Calculated properties

RuLaNAs(100) (space group P4/nmm, no. 129), 8.1-Å-thick slab; HSEsol (remark: doubtful: it includes the strain energy of another functional's geometry); surface energy σ 1.44 J m-2
GaZr₂Y(110) (space group Cmcm, no. 63), 12.5-Å-thick slab; hybrid DFT (HSE06) (remark: doubtful: it includes the strain energy of another functional's geometry); surface energy σ 1.56 J m-2
NbVO₄(001) (space group C2/m, no. 12), 6.2-Å-thick slab; DFT (r2SCAN); surface energy σ 0.85 J m-2
ZnRhY(10-10) (space group P-62m, no. 189), 6.1-Å-thick slab; hybrid DFT (HSE06) (remark: doubtful: it includes the strain energy of another functional's geometry); surface energy σ 1.41 J m-2